First-principles data

[r2SCAN+rVV10] Ge(100)-(2×1):H,SH in which every dimer carries one SH and one H and every SH sits on the same side of the row, etch step (*Ge)2(*GeH)Ge(SH) + HBr(g) → (*Ge)(*GeH)GeBr(SH) + *GeH (HBr breaking the Ge-Ge back bond), Ge site with initial Ge–S 2.26 Å and Ge–Ge 2.45/2.46/2.50 Å, 1.28 nm² cell: length of the Ge–Br bond formed in the reaction, in the product geometry = 2.36 Å, length of the Ge–H bond formed in the reaction, in the product geometry = 1.54 Å